BLYP run on ordered Ba2.5Sr0.5TaN3 [Amm2, no. 38] (remark: doubtful: it includes the strain energy of another functional's geometry) finished: ΔE_f = -1.2 eV/atom
N12 run on CuAuF6 [R-3, no. 148] (remark: doubtful: it includes the strain energy of another functional's geometry) finished: ΔE_f = -1.2 eV/atom
SevenNet-0 (machine-learned potential) run on BiCa2F [P4/nmm, no. 129] finished: ΔE_f = -1.9 eV/atom
r²SCAN+rVV10 run on W2O3I4 [C2/m, no. 12], 2D slab, thickness 1 layer finished: ΔE_f = -1.3 eV/atom